DFT results

Q: What does DFT-r2SCAN give for D019 MoIr3 (+2.4% biaxial strain parallel to (11-20))?
A: The density of states within about 0.2 eV of the Fermi level is 0.616 states/eV per atom, the energy relative to the unstrained cell is 36.78 meV/atom and the mean in-plane stress, positive in tension is 16.47 GPa.

Task: estimate the HSEsol result for ZrNiAl-type ScRuSi.
Answer: density of states within about 0.2 eV of the Fermi level 0.136 states/eV per atom

Task: estimate the r2SCAN+SOC result for Nb3Sc2Zn (space group P4/mmm) (on the lattice of Zr3Sc2Zn).
Answer: density of states within about 0.2 eV of the Fermi level 1.022 states/eV per atom

Task: estimate the AM05 result for B19 MoRh.
Answer: density of states within about 0.2 eV of the Fermi level 0.765 states/eV per atom and mean Fermi velocity 5.193 10⁵ m/s

Q: What does DFT (LDA) give for Zr7Mo (space group P4/mmm) (on the lattice of Ta7Mo)?
A: The density of states within about 0.2 eV of the Fermi level is 1.231 states/eV per atom.

Experimentally, Fe (γ (fcc), Fm-3m) has an ordered moment of 0.7 μB (for Fe, approximate, metastable γ-Fe at low temperature).
Task: estimate the DFT-PBEsol result for A15 Fe.
Answer: density of states within about 0.2 eV of the Fermi level 1.212 states/eV per atom, spin polarisation near the Fermi level 55.96 % and largest spin moment on one atom 2.131 μB

Q: What does DFT-PBEsol give for CaAgAl6 (space group P4/mmm)?
A: The density of states within about 0.2 eV of the Fermi level is 0.219 states/eV per atom, the shear modulus (Hill average) is 34.52 GPa, the Young's modulus (Hill average) is 89.05 GPa, the elastic constant C11 is 107.8 GPa, the elastic constant C12 is 34.29 GPa and the elastic constant C13 is 62.18 GPa.

Q: What does rVV10+SOC give for HfSnSe3Te (space group P3m1)?
A: The density of states within about 0.2 eV of the Fermi level is 0.143 states/eV per atom.